| Formula | Symmetry | Theory | Atomic volume [Å³ per atom] |
|---|---|---|---|
| Cs$_{3}$PtAu$_{2}$ | P6$_{3}$/mmc | DFT-PBEsol | 36.6 |
| Pt$_{2}$CuGa | Cmmm | DFT-r2SCAN | 14.0 |
| germanium monoarsenide | P6$_{3}$/mmc | r²SCAN+rVV10 | 24.3 |
| MnOsB$_{4}$ | P-6m2 | DFT-PBE | 8.4 |